DFT-r2SCAN predicts that monoclinic uranyl metaborate (C2/c) has a net magnetic moment of 0.00 μB per atom.
r2SCAN+U predicts that orthorhombic LiMnPd2O4 (Cccm) has a net magnetic moment of 0.00 μB per atom.
r2SCAN+rVV10 gives rhombohedral Hf2AsTe2 (R-3m) a net magnetic moment of 0.00 μB per atom.
DFT-HSE06 predicts that monoclinic Pb2YSbO6 (C2/c) has a net magnetic moment of 0.00 μB per atom.
DFT-r2SCAN gives orthorhombic ditellurium chloride (Pnma) a net magnetic moment of 0.00 μB per atom.
DFT-r2SCAN gives hexagonal RhPb (P6/mmm) a net magnetic moment of 0.00 μB per atom.
DFT-PBE predicts that tetragonal Ti4Ta3Os7 (P4/mmm) has a net magnetic moment of 0.00 μB per atom.
r2SCAN+rVV10 predicts that rhombohedral Cs2AcTe2 (R-3m) has a net magnetic moment of 0.00 μB per atom.
DFT-r2SCAN predicts that tetragonal BaIrSbF (P4/nmm) has a net magnetic moment of 0.00 μB per atom.
DFT-r2SCAN predicts that tetragonal YAu2Be2 (I4/mmm) has a net magnetic moment of 0.00 μB per atom.
DFT-r2SCAN predicts that monoclinic FePdF5 (P2_1/c) (remark: the magnetic order is undecided) has a net magnetic moment of 0.00 μB per atom.
DFT-r2SCAN gives tetragonal Na2FeP (P4/nmm) a net magnetic moment of 0.00 μB per atom.